Simulation summary

According to HSE06, a Si atom (bonded to 3 Si at 2.33 Å; 0.0 Å from the defect's centre; 0.9 Å into the Si from the interface) at a Si dangling bond (backed by three Si, a centre of the Pb family) (charge 0; spin moment 1 μB; 0.9 Å into the Si from the interface) in a stack of SiO2 on (111)-oriented Si (remark: one small model of the interface) has a q_Si (IAO, ground state) of -0.01 e.